Computed values

As measured, BN (cubic, F-43m) has an electron affinity of -0.3 eV. With DFT-LDA, we obtain for a 2D sheet of hexagonal BN (P-6m2, #187) (1-layer-thick film) a conduction band minimum below the vacuum level of 1.61 eV.
With RPBE, we obtain for a (100)-oriented tetragonal ZrSiO₄ surface (I-4m2, #119) (d_slab = 3.7 Å) a conduction band minimum below the vacuum level of 3.32 eV.
Calculations on a (100)-oriented monoclinic ZnMg₅O₆ surface (C2/m, #12) (d_slab = 6.4 Å) with DFT (PBEsol) yield a conduction band minimum below the vacuum level of 2.31 eV.
As measured, AuCs (Pm-3m) has an electron affinity of 1.4 eV. Calculations on a (110)-oriented CsCl-type AuCs surface (d_slab = 9.3 Å) with HSE06@PBE yield a conduction band minimum below the vacuum level of 2.28 eV.